We ran rev-vdW-DF2//r²SCAN+rVV10 on the etch step (*Si)2(*SiCl)SiCl + Cl(g) → (*Si)(*SiCl)SiCl2 + *Si• (Cl• breaking the Si-Si back bond) on Cl-terminated Si(100)-(2×1), one Cl per dimer atom (lateral cell area of 1.18 nm²) (remark: not checked against measurements; without the halogen atom's spin-orbit coupling) and found that its ΔE_ads before reaction (negative if bound) is -0.40 eV.
We ran r²SCAN+rVV10 on the etch step (*O)2SiF2 + COF2(g) → (*O)SiF3 + *OCOF (COF2 breaking the Si-O back bond; once the site has reacted with 1 HF) on (101)-oriented α-cristobalite SiO₂ with 4.9 single surface silanol groups per square nanometer (periodic slab with a lateral area of 1.63 nm²) (remark: not checked against measurements) and found that its ΔE_ads prior to reaction (< 0 when bound) is -0.46 eV, its product energy relative to the separated reactants is -0.29 eV and its ΔE_rxn (separated reactants → product, best site found) is -0.63 eV.